DFT results

In₃Rh₄Y₂ (P-3m1, trigonal) was studied in PET-OMat-S (machine-learned potential), where its formation energy from the elements equals -0.60 eV atom⁻¹.
Within HSE06+D3, ordered Ga₀.₅Al₀.₅Te₀.₃₇₅Se₀.₁₂₅S₀.₅ (P3m1, trigonal) is found to have a lattice parameter along the a axis of 7.583 angstrom, a lattice parameter c of 8.319 angstrom, a crystal density of 3.916 g/cc, an average distance from each atom to its closest neighbor of 2.437 angstrom, a shortest bond length from Te to its first coordination sphere of 2.595 angstrom and a d_max from Te to its first coordination shell of 2.609 angstrom.
Ba4Ti3Se10 (I4/mmm) was studied in r2SCAN meta-GGA, where its formation energy from the elements equals -1.78 eV atom⁻¹.
Within DFT-LDA, Pb₂S₃Zn (Immm, orthorhombic) is found to have a formation energy from the elements of -0.56 eV atom⁻¹.